VGe (Pm-3m), without spin polarization by r²SCAN => ρ 7.30 g/cm3, crystal binding energy relative to isolated atoms 4.20 eV atom⁻¹, electronic density of states at the Fermi level N(EF) 1.061 per eV per atom
TiSe3 (P21/m) by r2SCAN+rVV10 => ρ 5.44 g/cm3, crystal binding energy relative to isolated atoms 4.22 eV atom⁻¹